Calculated properties

According to r²SCAN+rVV10, neutral V_Cr in a sheet of Cr2PdTe6 (cell size N_atoms = 36) has a workfunction of 5.2 eV. At the DFT-PBEsol level, a (1 0 0)-oriented Cu8Pt2Rh surface [C2/m, No. 12] (12.7 Å slab) shows a workfunction of 5.2 eV. At the optB86b-vdW level, the (10-11) surface of Ta2Mo5 [R-3m] (11.4 Å film) shows a workfunction of 4.1 eV. According to vdW-DF2, neutral In_Se (site 2 of 3) in a sheet of In8S3Se3Te2 (cell size N_atoms = 32) (remark: doubtful) has a workfunction of 4.5 eV. According to DFT-HSE06, a (1 1 0)-oriented GaIrTiZn surface [F-43m, No. 216] (6.5 Å slab) (remark: doubtful) has a workfunction of 4.4 eV. At the SOGGA level, a (1 0 0)-oriented Au2IrZn5 surface [I4/mmm, No. 139] (6.0 Å slab) (remark: doubtful: the cells may differ in a second way, such as a distortion that only some of them made, so their differences needn't come from the stated change) shows a workfunction of 4.6 eV. According to DFT-r2SCAN, the (110) surface of Sc3RuAg2 [P4/mmm] (9.2 Å film) has a workfunction of 3.7 eV. At the DFT-PBEsol level, a (1 0 0)-oriented CuGa3In surface [P2_1/m, No. 11] (11.9 Å slab) shows a workfunction of 4.4 eV. At the DFT-HSE06 level, the (110) surface of InGaAsSb [P4mm] (16.1 Å film) shows a workfunction of 4.3 eV. According to DFT-r2SCAN, a (110) slab of Al2Ru3W (~8 Å thick ({110} of the parent cubic lattice), outermost Al replaced by Ga) has a workfunction of 4.8 eV. According to DFT-HSE06, neutral Fe_Nb in a sheet of FeNb2S6 (cell size N_atoms = 27) (remark: doubtful: this k-mesh is coarse for a metal) has a workfunction of 5.8 eV. According to r²SCAN+SOC, a (1 1 0)-oriented Ra2Sn surface [Fm-3m, No. 225] (9.0 Å slab) (remark: doubtful) has a workfunction of 2.7 eV.